Simulation summary

crystal & symmetry & system & method & remark & result & experimental value \\
\hline
(2×1)-reconstructed Si(100) surface with one Si–OH and one Si–H per dimer, all Si–OH on the same side of the row & - & surface Si atom (bonded to H and 2 Si, and to C of the adsorbate; 1.4 Å below the adsorbate-free surface's top heavy atom) beside reacted CH2 (inserted into a surface Si-Si bond), surface coverage 0.85 nm⁻² & PBEsol ΔSCF on r2SCAN+rVV10 geometries & the surface is metastable, as it has a lower form; other products may be lower & Si 2p3/2 BE (vs. E_vac of the adsorbate-free surface, one-point calibration to experiment) 104.15 eV; Si 2p3/2 binding energy shift relative to the substrate peak 0.44 eV & - \\
pristine (001) facet of monoclinic-phase ZrO₂ & - & etch step *ZrCl2 + HCl(g) → *ZrCl2-Cl + H (on 1 O), where Cl is shared with Zr (HCl splitting its H-Cl bond; once the site has reacted with 2 HCl), computational cell spanning 1.07 nm² in the surface plane & r2SCAN+rVV10 & the surface is metastable, as it has a lower form & calculated band gap of the thin slab before the reaction step, including surface states 3.92 eV; calculated gap between the highest occupied and lowest unoccupied levels of the thin slab with adsorbed products, including surface states 3.84 eV & - \\
Cu & Fm3̄m, cubic & substitutional Co-Ti pair (both on Cu sites), cell with 108 lattice sites, actual separation 3.60 Å, nominal site separation 3.57 Å, 4 mutual host neighbours & DFT (r2SCAN) & - & nearest Ti–Cu separation 2.56 Å; off-centre shift of titanium relative to its lattice site 0.01 Å & - \\
amorphous mixed oxide of indium, gallium and zinc in the atomic proportions 1:4:1 & - & O atom (neighbours Ga at 1.84 Å (which has 4 O), In at 2.05 Å (5 O), Zn at 2.06 Å (5 O)), defect-free quenched model 6 in its rearranged, lower-energy state, convolved with a 1 eV broadening function, energy axis calibrated on the observed ZnO peak & r2SCAN with a full core hole & such values missed their lab check; a learned potential made the glass & O K-edge absorption onset at a cross section of 0.25 Mb 531.62 eV; O K-edge XAS centroid (528–548 eV) 538.73 eV; oxygen K-edge absorption peak energy (1st of 3 peaks) 534.7 eV; O K-edge XAS peak position (peak 2 of 3) 539.8 eV; energy position of peak 3 of 3 in the O K-edge absorption spectrum 545.6 eV & - \\
Ni & Fm-3m & (301) surface, unreconstructed, vicinal to (100) & r2SCAN+rVV10 on rescaled PBEsol geometries & not checked against measurements & electron work function 4.60 eV & Ni (Fm-3m): work function = 5.15 eV (clean metal electrode) \\
a Si vacancy with added 2 H near the interface of Si4O5N2 on Si(001) & - & 1.0 Å into the Si from interface 1 & DFT (r2SCAN) & one site in one model; not checked against measurements & EB (positive = exothermic binding) from 2 atomic H, same charge +1 on both sides of the reaction 5.61 eV & - \\
(0001) face of beta-Si₃N₄ carrying 6.0 NH₂ sites and 6.0 NH sites per nm² & - & band of the Hf-N stretch of NH2 bonded to Hf (one mode per cell) at the reacting site before the step N-HfCl2(NH2)* + NH3 → N-HfCl(NH2)2* + HCl (earlier: HfCl4 binds at N-H and loses Cl as HCl, then NH3 replaces the grafted group's Cl with NH2, releasing HCl), cell covering 1.5 square nanometres & DFT (PBEsol) & not checked against measurements; less sure, as it couples to atoms that were held; rough, from few k-points & IR band intensity per simulation cell (sum over both field directions parallel to the surface) 220 km/mol & - \\
α-Al₂O₃(11̄02) following HBr adsorption on the bare surface to θ = 8.2 nm⁻² & - & simulation cell with a 1.22 nm² cross-section parallel to the surface & r2SCAN+rVV10 & a rebuilt layer, which a real surface needn't reach; from a provisional projection & mean ICOHP for Br-Al pairs where the added Br binds to 1 Al -5.96 eV; mean ICOBI per Br–Al bond, added Br with 1 Al neighbors 0.77 & - \\
clean monoclinic HfO₂(001) slab & - & surface Hf atom (bonded to 5 O, and to P of the adsorbate; 0.9 Å below the adsorbate-free surface's top heavy atom) beside intact adsorbed PH3, surface coverage 0.95 nm⁻² & r2SCAN on r2SCAN+rVV10 geometries & the surface is metastable, as it has a lower form & ground-state Bader charge of Hf 2.55 e; Bader charge on Hf in the core-hole state, including the charge of the hole 2.65 e & - \\
amorphous In-Ga-O with In:Ga = 1:2 & - & O atom (bonded to 1 In and 2 Ga; 3.62 Å from the defect) at interstitial H (charge -1; as H on metal; nearest metals Ga at 1.8 Å, In at 2.0 Å, In at 2.1 Å, Ga at 3.0 Å and Ga at 3.6 Å) & DFT (r2SCAN) & not checked against measurements; a learned potential made the glass; usually not the lowest form at this charge; without the cell's charged background, about 0.2 eV higher per unit of positive charge; with the core hole its sign may differ & O 1s binding energy shift in the initial-state approximation, relative to the O mean in the pristine film 0.50 eV; defect-induced initial-state shift in the O 1s binding energy of the same atom 0.06 eV & - \\
amorphous Ga-Zn-O with Ga:Zn = 5:1 & - & O atom (bonded to 3 Ga; 2.80 Å from the defect) at interstitial H (charge -1; as H on metal; nearest metals Ga at 1.5 Å, Zn at 2.0 Å, Ga at 3.0 Å, Ga at 3.3 Å and Ga at 3.3 Å) & DFT (r2SCAN) & not checked against measurements; a learned potential made the glass; usually not the lowest form at this charge; includes a lasting rearrangement of the glass; without the cell's charged background, about 0.2 eV higher per unit of positive charge; with the core hole its sign may differ & O 1s binding energy shift in the initial-state approximation, relative to the O mean in the pristine film -0.22 eV; defect-induced initial-state shift in the O 1s binding energy of the same atom 0.13 eV & - \\
an O vacancy with added 2 F near the interface of orthorhombic HfO2(100) on amorphous SiO2 & - & 0.3 Å into the orthorhombic HfO2 from interface 1 & DFT (r2SCAN) & one site in one model; includes a wider rearrangement of the stack; not checked against measurements & EB (positive = exothermic binding) from 2 atomic F, same charge +1 on both sides of the reaction 9.26 eV & - \\
GaAs & - & O–vacancy complex (O_As–V_As), overall spin moment 1 μB when the defect charge is -1, 0 μB when it is -2, metastable arrangement when it is -1 & HISS & one charge is never the lowest (negative U); the same atoms are lower as another defect; one vibration describes it poorly; such barriers missed their lab check, and real ones can be far lower & classical electron capture barrier at charge -1 from the configuration coordinate diagram 0.06 eV; Marcus barrier for electron capture in charge state -1 0.01 eV & - \\
gaseous Co(CO)2(NO)(CNMe) & - & name: dicarbonyl(methyl isocyanide)(nitrosyl)cobalt & binary-encounter-Bethe (BEB) theory on G0W0 levels//ωB97X-D3(BJ) & not checked against measurements; spin-contaminated & maximum total electron ionization cross section σ_max 20.2 Å²; electron energy at the peak of the ionisation cross section 94 eV & - \\
H/Ge(110) at a coverage of one H on every top-layer Ge atom & - & etch step (*Ge)(*GeH)GeBr2 + HBr(g) → (*Ge)GeBr3 + *GeH2 (HBr breaking the Ge-Ge chain bond; once the site has reacted with 1 HBr), computational cell spanning 1.36 nm² in the surface plane & HSE06-D3(BJ)//r2SCAN+rVV10 with a ωB97M-V cluster correction & not checked against measurements & adsorption energy E_ads before reaction (negative = exothermic) -0.25 eV & - \\
amorphous In-Zn-O with In:Zn = 1:3 & - & In atom (bonded to 6 O at 2.10 to 2.36 Å), quenched structure 7, no defects & HSE06 on r2SCAN geometries & such values missed their lab check, which had only other elements; a learned potential made the glass & nuclear quadrupole interaction constant C_Q(¹¹⁵In) -187 MHz & - \\
aqueous cleavage of the Si-N bond of Si(OPO(OH)2)(OH)2-NHSiH3 (a cluster model of nitride in phosphoric acid) by H2PO4⁻ & - & microsolvated by 3 extra waters, 1 mol/L etchant, associative route & ωB97M-V/SMD//B3LYP-D4 & this method missed its lab check; the change with temperature is unreliable; ωB97M-V's Si-N barriers are far below those from measured etch rates & Gibbs energy of activation at 80 °C taken as the largest increase from the reactants or any preceding minimum 35.6 kJ mol⁻¹; log10 of the per-bond transition state theory rate in s⁻¹ at 80 °C in 1 M etchant 7.6; Gibbs energy of activation at 160 °C taken as the largest increase from the reactants or any preceding minimum 37.1 kJ mol⁻¹; log10 of the per-bond transition state theory rate in s⁻¹ at 160 °C in 1 M etchant 8.5 & - \\
amorphous Ga-Zn-O with Ga:Zn = 1:1 & - & H atom (of a hydroxyl; nearest O at 0.974 and 1.95 Å; its O has Zn at 2.06 Å (which has 5 O), Zn at 2.08 Å (4 O), Ga at 2.09 Å (5 O)) at interstitial H (charge -1; as a hydroxyl; nearest metals Zn at 2.5 Å, Ga at 2.6 Å, Ga at 2.6 Å, Zn at 2.7 Å and Zn at 2.9 Å) & DFT (r2SCAN) & such values missed their lab check, which had only other elements; a learned potential made the glass; metals trap two of the electrons & ²H quadrupole coupling constant C_Q 0.267 MHz; EFG tensor asymmetry 0.06 & - \\
bilayer of GaSe-type Ga2SeTe (Se-Ga-Ga-Te from the bottom) in AbbA CbbC stacking & - & stacking notation starts at the bottom, capitals mark anions & r2SCAN+rVV10 & not checked against measurements & Γ-point valence band edge referenced to the upper vacuum level -5.055 eV; share of the VBM partial charge density in layer 1 from the bottom 100 %; share of the VBM partial charge density in layer 2 from the bottom 0.00 %; Γ-point CB edge position vs. top vacuum level -3.696 eV; layer 1 contribution to the CBM (layers counted from the bottom) 17 %; layer 2 contribution to the CBM (layers counted from the bottom) 83 % & - \\
the gas-phase insertion SiH(CH3)3 + SiF2 → CH3Si(CH3)2SiHF2 & - & - & transition-state theory with Eckart tunneling on ωB97M-V//ωB97X-D3(BJ) & this method missed its lab check on rates; may be far slower at low pressure & log10 of the reaction efficiency k/k_coll at 100 °C in the high-pressure limit -19.3; log10 of the reaction efficiency k/k_coll at 200 °C in the high-pressure limit -16.2; log10 of the reaction efficiency k/k_coll at 300 °C in the high-pressure limit -14.3; log10 of the reaction efficiency k/k_coll at 400 °C in the high-pressure limit -12.8 & - \\
Mo(CO)₆* → Mo(CO)₅* + CO* on silicon-terminated tetragonal MoSi₂(112) with 4.8 preadsorbed H/nm² & - & 1.65 nm² of surface per periodic cell & harmonic transition-state theory on RPBE//rev-vdW-DF2 & any barrier to entering the layer is left out; may be too fast, as any rise to the separated fragments isn't counted & log10 of the reactive sticking coefficient at 300 °C, neglecting site blocking by the layer -21.8 & - \\
SiO₂ on the polar planes of SiC (4H polytype) & - & Si atom (bonded to 4 C at 1.73 to 1.95 Å; 2.8 Å from the defect's centre; 3.7 Å into the 4H-SiC from the interface at the Si face (0001) of 4H-SiC) at a Si vacancy (charge +2; 5.8 Å into the 4H-SiC from the interface at the Si face (0001) of 4H-SiC) in a stack & HSE06 ΔSCF & atoms' shifts narrowly missed their lab check; one small model of the interface; atoms move off their sites; the frozen core made Si's shifts 12% too large in test molecules & Si 2p core-level shift relative to the mean binding energy inside defect-free 4H-SiC 0.38 eV & - \\
TaN & P6̄m2, hexagonal & Os diffusion by exchange with a vacancy, N-site species + V_N pair, chemical-potential range cut off by elemental precipitation or spontaneous vacancies, stability against other compounds not imposed & PBEsol on r2SCAN geometries & the same calculation in r2SCAN missed its lab check; may not be converged with the cell's size; diffusion in real samples may be far faster & Ta-rich activation energy for diffusion via equilibrium vacancies 3.68 eV; N-rich activation energy for diffusion via equilibrium vacancies 6.35 eV & - \\
nitrogen-vacancy–sulfur complex near the interface of SiO₂-capped polar GaN & - & 1.3 Å deep in GaN, interface 1, Ga-face (0001) GaN/SiO₂ & DFT (r2SCAN) & one site in one model; the defect moves or rebonds away from this site; includes a wider rearrangement of the stack; a lower state of another sort isn't counted; its rebonding leaves an atom further out short of a bond; not checked against measurements & S binding energy Eb (free-atom reference, EF at the GaN VBM, positive = bound) 2.71 eV; binding energy with respect to free atomic sulfur for a mid-gap Fermi level in GaN (positive means favourable) 5.07 eV & - \\